Q: What does r2SCAN+rVV10 give for CaLa2Se4 (#227)?
A: The density ρ is 4.42 g/cm3, the formation energy with respect to competing phases is 149 meV atom⁻¹ and the cohesive energy per atom is 5.27 eV atom⁻¹.

Task: estimate the DFT (r2SCAN) result for Ga2TeS2 (I41md).
Answer: density ρ 4.22 g/cm3, formation energy with respect to competing phases -22 meV atom⁻¹ and cohesive energy per atom 3.47 eV atom⁻¹

Task: estimate the DFT (r2SCAN) result for Y4IrCd (#216).
Answer: density ρ 6.91 g/cm3, formation energy with respect to competing phases -10 meV atom⁻¹, cohesive energy per atom 4.66 eV atom⁻¹ and density of states at the Fermi energy 0.84 per eV per atom

Task: estimate the DFT (r2SCAN) result for Nb2Te4O13 (#2).
Answer: density ρ 5.37 g/cm3, formation energy with respect to competing phases -13 meV atom⁻¹ and cohesive energy per atom 4.84 eV atom⁻¹